MgLaAuGa (F-43m); r²SCAN; average volume per atom: 22.8 Å³/atom
MgCd3Zn2Se6 (P3m1), +1.6% biaxial strain in the (11-20) plane; HSE; average volume per atom: 27.0 Å³/atom